Calculated properties

Formula; Space group; Theory; Result
Sr2MgCu4Ge3; P-4m2; r2SCAN meta-GGA; "mean atoms-in-molecules (AIM) charge on Sr 1.36 e; mean atoms-in-molecules (AIM) charge on Mg 1.46 e; mean atoms-in-molecules (AIM) charge on Cu -0.50 e; mean atoms-in-molecules (AIM) charge on Ge -0.72 e"
Na2NiRhF8; Cmmm; r²SCAN+U; "mean atoms-in-molecules (AIM) charge on Na 0.91 e; mean atoms-in-molecules (AIM) charge on Ni 1.51 e; mean atoms-in-molecules (AIM) charge on Rh 2.03 e; mean atoms-in-molecules (AIM) charge on F -0.67 e"
PbAs2O6; P-31m; r2SCAN meta-GGA; "mean atoms-in-molecules (AIM) charge on Pb 1.57 e; mean atoms-in-molecules (AIM) charge on As 2.86 e; mean atoms-in-molecules (AIM) charge on O -1.22 e"
Nb2VW3Mo6; Immm; r2SCAN meta-GGA; "mean atoms-in-molecules (AIM) charge on Nb 0.68 e; mean atoms-in-molecules (AIM) charge on V 0.78 e; mean atoms-in-molecules (AIM) charge on W -0.44 e; mean atoms-in-molecules (AIM) charge on Mo -0.13 e"
SrPd2SnSi; P4/nmm; r2SCAN meta-GGA; "mean atoms-in-molecules (AIM) charge on Sr 1.41 e; mean atoms-in-molecules (AIM) charge on Pd -0.89 e; mean atoms-in-molecules (AIM) charge on Sn 0.06 e; mean atoms-in-molecules (AIM) charge on Si 0.30 e"
LiAgPtCl6; P-31c; r2SCAN meta-GGA; "mean atoms-in-molecules (AIM) charge on Li 0.91 e; mean atoms-in-molecules (AIM) charge on Ag 0.71 e; mean atoms-in-molecules (AIM) charge on Pt 1.07 e; mean atoms-in-molecules (AIM) charge on Cl -0.45 e"
LaAuZn2Al; Imm2; r2SCAN meta-GGA; "mean atoms-in-molecules (AIM) charge on La 1.59 e; mean atoms-in-molecules (AIM) charge on Au -1.86 e; mean atoms-in-molecules (AIM) charge on Zn -0.41 e; mean atoms-in-molecules (AIM) charge on Al 1.10 e"
Nb4Mo3Ir; Pmmm; r2SCAN meta-GGA; "mean atoms-in-molecules (AIM) charge on Nb 0.82 e; mean atoms-in-molecules (AIM) charge on Mo -0.53 e; mean atoms-in-molecules (AIM) charge on Ir -1.69 e"
La2IrSn3; Cm; r2SCAN meta-GGA; "mean atoms-in-molecules (AIM) charge on La 1.41 e; mean atoms-in-molecules (AIM) charge on Ir -1.61 e; mean atoms-in-molecules (AIM) charge on Sn -0.40 e"
Li2In2SiS6; Cc; r2SCAN meta-GGA; "mean atoms-in-molecules (AIM) charge on Li 0.90 e; mean atoms-in-molecules (AIM) charge on In 1.37 e; mean atoms-in-molecules (AIM) charge on Si 2.73 e; mean atoms-in-molecules (AIM) charge on S -1.21 e"
RhRuTe6; P-1; r²SCAN+rVV10; "mean atoms-in-molecules (AIM) charge on Rh -0.25 e; mean atoms-in-molecules (AIM) charge on Ru -0.10 e; mean atoms-in-molecules (AIM) charge on Te 0.06 e"
Nd2Te5; Cmcm; r²SCAN+rVV10; "mean atoms-in-molecules (AIM) charge on Nd 1.71 e; mean atoms-in-molecules (AIM) charge on Te -0.68 e"
Pt3Bi4; C2/m; r²SCAN+rVV10; "mean atoms-in-molecules (AIM) charge on Pt -0.78 e; mean atoms-in-molecules (AIM) charge on Bi 0.58 e"
Sr5Bi3F; I4/mcm; r²SCAN+rVV10; "mean atoms-in-molecules (AIM) charge on Sr 1.39 e; mean atoms-in-molecules (AIM) charge on Bi -2.02 e; mean atoms-in-molecules (AIM) charge on F -0.91 e"
SrZr(PO4)2; C2/m; r2SCAN meta-GGA; "mean atoms-in-molecules (AIM) charge on Sr 1.73 e; mean atoms-in-molecules (AIM) charge on Zr 2.80 e; mean atoms-in-molecules (AIM) charge on P 3.89 e; mean atoms-in-molecules (AIM) charge on O -1.54 e"
TiV; Pm; r2SCAN meta-GGA; "mean atoms-in-molecules (AIM) charge on Ti 0.49 e; mean atoms-in-molecules (AIM) charge on V -0.49 e"